compound, space group, case, theory, remark, result
tetragonal Cu1 O1 S1 Sc1(1 0 0) slab, "P4/nmm, No. 129", film 7.2 angstroms in thickness, DFT-r2SCAN, "doubtful: the cells may differ in a second way, such as a distortion that only some of them made, so their differences needn't come from the stated change", ionization potential 4.10 eV
BaHfSe3, Cmcm, "(001) surface, 13.0 Å film", HISS, -, electron affinity (EA) 3.49 eV
hexagonal Mo2 S2 Se1 Te1, "P6̄m2, No. 187", "neutral Te_S (site 1 of 2), supercell size: 36 atoms", r²SCAN+D3(BJ), -, mean outward NN displacement Δr around the defect 0.127 Å; max. displacement of host atoms 0.154 Å
Pt5Ni7, C2/m, -, DFT-PBEsol, -, min. optical phonon freq. at Γ (imag. as negative) 77.39 1/cm